1. RuMn2V3 [P4/mmm]: r2SCAN+rVV10 net magnetic moment 0.01 μB per atom
2. SnGaCuSe4 [I-4]: an optimally tuned hybrid (PBE-based, with a spin-orbit correction) theoretical excess of the least direct gap over the band gap, by the optimally tuned hybrid 0.00 eV
3. Zn2TeS [Cm]: r2SCAN's bands fitted to HSE06's (with spin-orbit coupling) band gap of the bands used, in HSE06 with spin-orbit coupling 2.06 eV
4. CdCu2GeSe2S2(100) surface [C2]: r2SCAN surface energy 0.34 J/m²
5. Ag2RbAsS4(101) surface [I-42m]: r2SCAN+rVV10 surface energy 0.34 J/m²
6. Cu2CdSiS4 [Pmn21]: r2SCAN shear modulus 31 GPa, Young's modulus 82 GPa
7. beta-W-type InNb3(111) surface: r2SCAN work function 3.91 eV
8. PbTaF7 [P21/m]: PBE0 volume 13.9 Å³ per atom